Calculations on H₂O* → OH* + H* on Ru(101̄5) with 1.2 chd per nm² (1.69 nm² cell, chd: 1,3-cyclohexadiene) with r2SCAN+rVV10//rev-vdW-DF2 (remark: the same calculation in rev-vdW-DF2 missed its lab check on clean surfaces' barriers; any barrier to entering the layer is left out) yield a transition-state energy relative to the gas-phase reactant of -0.14 eV.